Calculated properties

## Ga<sub>2</sub>Al<sub>4</sub>P<sub>3</sub>N<sub>3</sub> [#156]
PET-MAD-S 1.6 (machine-learned potential) results
shear modulus (Hill average): 67.39 GPa
Young's modulus (Hill average): 171.1 GPa
elastic constant C11: 206.7 GPa
elastic constant C12: 68.36 GPa
elastic constant C13: 77.92 GPa
elastic constant C33: 259.4 GPa

## AgIn<sub>3</sub>As<sub>2</sub>Te<sub>2</sub> [#115]
LAK results
remark: doubtful: it includes the strain energy of another functional's geometry
formation energy: -0.4 eV/atom